r²SCAN run on lanthanum copper silicide LaCu5Si3 (Cmcm, orthorhombic) finished: magnetic moment = 0.00 μB per atom
r²SCAN run on lead oxide Pb2O3 (R-3, rhombohedral) finished: magnetic moment = 0.00 μB per atom